DFT results

Q: What does PET-OMat-S (machine-learned potential) give for LaThAg4 in P6/mmm (1 + 1 superlattice)?
A: The elastic modulus C$_{44}$ is 21.90 GPa, the Voigt-Reuss-Hill Poisson ratio ν$_{VRH}$ is 0.346, the isotropic aggregate V$_P$ is 3.193 km s⁻¹, the speed of sound (shear waves, polycrystal) is 1.548 km s⁻¹ and the Debye temperature from elastic wave velocities is 179.3 K.